{"formula": "ZnCd5SSe5", "sg": "P3m1, No. 156", "case": "-3% biaxial strain in the (0001) plane", "xc": "evGW@r2SCAN", "theoretical E_g (direct) [eV]": 1.626}